{"compound": "TiMnCl6", "space_group": "P-31m", "method": "r²SCAN+U+rVV10", "distance to the next valence band of its spin [eV]": 0.00}
{"compound": "VWCrRh9", "space_group": "R3m", "method": "r²SCAN", "magnetisation [T]": 0.12, "spin polarisation at Fermi level [%]": 26}
{"compound": "SnPO4", "space_group": "C2/m", "method": "r²SCAN", "energy above hull [meV/atom]": 47, "cohesive energy [eV/atom]": 5.09, "density [g/cm³]": 4.42, "formation energy with spin-orbit coupling [eV/atom]": -2.082}
{"compound": "Au6Cu5Pd", "space_group": "Cmmm", "method": "r²SCAN", "reflectance (450 nm) [%]": 51, "reflectance (550 nm) [%]": 61, "reflectance (633 nm) [%]": 66, "reflectance (650 nm) [%]": 68}
{"compound": "CuBa2TlO5 (Tl-1201)", "method": "r²SCAN", "magnetisation [T]": 0.027, "spin polarisation at Fermi level [%]": -71}
{"compound": "GaPd8Sb2", "space_group": "Immm", "method": "r²SCAN", "field gradient Vzz (Ga) [×10²¹ V/m²]": 3.29, "field gradient's asymmetry (Ga)": 0.79, "quadrupole coupling size (Ga) [MHz]": 13.6, "highest NQR line (Ga) [MHz]": 7.46, "field gradient Vzz (Sb) [×10²¹ V/m²]": -3.38, "field gradient's asymmetry (Sb)": 0.59}
{"compound": "FrAlF4·2H2O", "space_group": "C2/c", "method": "r²SCAN", "nearest neighbours (O–H) [Å]": 0.99, "nearest neighbours (H–F) [Å]": 1.58, "nearest neighbours (Al–F) [Å]": 1.79, "nearest neighbours (Fr–F) [Å]": 3.09}
{"compound": "In5TaZr6", "space_group": "Cmmm", "method": "r²SCAN", "elastic constant (C44) [GPa]": 77.9, "elastic constant (C55) [GPa]": 85.6, "elastic constant (C66) [GPa]": 42.2}
{"compound": "K4LaNp3S8", "space_group": "R-3m", "method": "r²SCAN+rVV10", "effective density of valence states at 300 K [per cm³]": 7.9e+19, "distance to the next valence band of its spin [eV]": 0.00, "distance to the valence top of the other spin [eV]": 2.17}
{"compound": "C10H8ClN3O2Zn", "space_group": "P-1", "method": "HSE06", "calculated least direct gap [eV]": 3.84, "calculated band gap with spin-orbit coupling [eV]": 3.83}
{"compound": "AlRhCoHf", "space_group": "F-43m", "method": "r²SCAN", "volume [Å³/atom]": 14.7}
{"compound": "C15H10BrNO2", "space_group": "Cc", "method": "r²SCAN+rVV10", "electrons per atom (filled shells, N 2p)": 3.2, "band centre from the valence band top (filled shells, N 2p) [eV]": -6.62, "electrons per atom (filled shells, Br 4p)": 4.9, "band centre from the valence band top (filled shells, Br 4p) [eV]": -3.35}
{"compound": "Ir3FeCr2", "space_group": "Cmmm", "method": "r²SCAN", "largest spin moment within a sphere [μB]": 3.00}
{"compound": "Au9Ag3Sr", "space_group": "C2/m", "method": "r²SCAN", "field gradient Vzz (Sr) [×10²¹ V/m²]": 0.51, "field gradient's asymmetry (Sr)": 0.37, "quadrupole coupling size (Sr) [MHz]": 3.74, "highest NQR line (Sr) [MHz]": 0.617}
{"compound": "CuNbHf", "space_group": "P4/nmm", "method": "r²SCAN", "unscreened plasma energy of free electrons [eV]": 5.29, "least unscreened plasma energy over polarisations [eV]": 3.56, "lowest plasmon [eV]": 12.10, "sunlight absorbed by an opaque piece [%]": 41, "daylight through a 10 nm film [%]": 19, "width of hyperbolic range [eV]": 0.00}
{"compound": "HgGeF5", "space_group": "P-1", "method": "r²SCAN+rVV10 shifted to the HSE06 gap", "refractive index at 589 nm (at 21° from b)": 1.61, "refractive index at 589 nm (at 37° from a)": 1.63, "refractive index at 589 nm (at 36° from c)": 1.88}